When a substitutional gold impurity at the silicon site in quartz (O₂Si) (P3₂21) (net charge -3 e) is calculated with r²SCAN (remark: such values missed their lab check), the oxygen 1s initial-state core-level shift (CLS) in binding energy with respect to the pristine crystal, for the one atom with the lower value among 2 inequivalent types 2.0 Å from the center of the defect is -4.17 eV, the O 1s BE shift vs. defect-free bulk in the initial-state approximation (single atom 2.0 Å from the defect centre, higher-valued of 2 environments at this distance) is -3.99 eV, the O 1s initial-state CLS (binding-energy scale, perfect-crystal reference) of one atom at a distance of 2.5 Å from the defect centre is -5.27 eV, the O 1s initial-state CLS (binding-energy scale, perfect-crystal reference) of one atom at a distance of 2.6 Å from the defect centre is -5.64 eV, the O 1s initial-state CLS (binding-energy scale, perfect-crystal reference) of one atom at a distance of 3.0 Å from the defect centre is -2.65 eV and the O 1s initial-state CLS (binding-energy scale, perfect-crystal reference) of one atom at a distance of 3.1 Å from the defect centre is -2.14 eV.